DFT results

[r2SCAN on HSE06 geometries] cubic yttrium oxide, O self-interstitial complexed with an O self-interstitial, charge +1, spin 1/2, about C1 symmetry, nucleus: O with 1 O at 1.32 Å and 2 Y at 2.30 to 2.32 Å, part of the defect and with the most spin (remark: in a test radical the isotropic part was over 25% off the all-electron value): Fermi contact hyperfine coupling a_iso of ¹⁷O = -70.5 MHz, A_dip(¹⁷O) (A∥ = A_iso + 2A_dip) = -88.6 MHz
[r2SCAN on r2SCAN+rVV10 geometries] unsupported w-ZnO(0001) film (P6_3mc, 7 cation layers), 2×2 lateral cell, 2 adsorbed OH⁻ on the positive polar face and 2 H⁺ on the negative one, 1 Mg on Zn sites per 36 Å² in the central layers of the film (remark: not checked against measurements): solution energy (taking up rock-salt MgO and giving off wurtzite ZnO) = 0.195 eV per Mg
[HISS] monoclinic gallium oxide, S-for-O substitution complexed with a vacancy on the O sublattice, on O bonded to 3 Ga at 1.91 Å on average and O bonded to 4 Ga at 2.01 Å on average, magnetization 1 μB per cell at charge +3 and 0 μB per cell at charge +2 (remark: one charge is never the lowest (negative U); the same atoms are lower as another defect; the pair isn't bound at some charges; such barriers missed their lab check, and real ones can be far lower): Marcus-theory energy barrier to electron capture, initial charge +3 = 1.85 eV
[LAK ΔSCF on r2SCAN geometries] amorphous In-Ga oxide (In:Ga = 2:1), Ga atom (neighbours O at 1.80, 1.84, 1.86 and 1.94 Å; nearest metal In at 3.11 Å; 3.66 Å from the defect) at an O vacancy (charge +2; the missing O was bonded to 4 In; nearest metals In at 1.8 Å, In at 2.3 Å, In at 2.5 Å, In at 2.8 Å and Ga at 3.5 Å) (remark: not checked against measurements; a learned potential made the glass; includes a lasting rearrangement of the glass; without the cell's charged background, about 0.2 eV higher per unit of positive charge): ΔE_B(Ga 2p) with respect to the pristine-film Ga average = 0.25 eV
[r2SCAN + harmonic transition-state theory] iridium oxide (P42/mnm), C hopping between interstitial positions, ground state C_O with the O atom pushed out, slow direction lying in (001) (remark: not checked against measurements; most of the impurity would be trapped at vacancies, so a measured diffusivity would be lower): log10 diffusivity (m²/s, T = 100 °C) = -30.8, log10 diffusivity (m²/s, T = 400 °C) = -20.1, log10 diffusivity (m²/s, T = 800 °C) = -15.2, Arrhenius activation energy E_a of diffusion at 400 °C = 1.76 eV, base-10 logarithm of the Arrhenius prefactor for diffusion in m²/s at 400 °C = -6.9
[r2SCAN meta-GGA] amorphous 2:3:1 indium-gallium-zinc oxide, Ga atom (bonded to 5 O; 2.88 Å from the defect) at an O vacancy holding two H (charge +2; as one H on metal and a hydroxyl; the missing O was bonded to 1 In and 2 Ga; nearest metals Ga at 1.8 Å, In at 2.2 Å, Ga at 2.5 Å, Ga at 3.4 Å and Ga at 3.8 Å) (remark: such values missed their lab check; a learned potential made the glass): gallium-71 quadrupolar coupling C_Q = 8.6 MHz, asymmetry parameter η of the electric field gradient tensor = 0.82
[r2SCAN molecular dynamics] AlAs (F-43m), recoiling As atom, bonded to 4 Al, 144-atom cell at 0 K, kicked along [0.75 0.4 1], 54° from pointing at a bonded neighbour, on a line that passes 1.4 Å from the As atom 3.8 Å ahead, one trajectory after a recoil of 17.2 eV: PKA displacement at t = 6.4 fs = 0.42 Å, PKA displacement at t = 8.13 fs = 0.53 Å, PKA displacement at t = 13.45 fs = 0.87 Å, PKA displacement at t = 19.02 fs = 1.20 Å, PKA displacement at t = 26.86 fs = 1.65 Å, PKA displacement at t = 40.01 fs = 2.31 Å
[PBEsol on HSE06 geometries] monoclinic HfO2 (P21/c), Sr on Hf's site next to W on Hf's site, charge +1, spin 1/2, about C1 symmetry, nucleus: O with 2 Hf at 2.03 to 2.08 Å, 1 O at 2.07 Å and 1 Sr at 2.37 Å, with the most spin (remark: this charge is never the stable one): Fermi contact hyperfine coupling a_iso of ¹⁷O = -38.4 MHz, A_dip(¹⁷O) (A∥ = A_iso + 2A_dip) = -73.7 MHz, ¹⁷O quadrupolar coupling constant C_Q = -6.72 MHz, Voronoi spin population of the atom = 0.464 electrons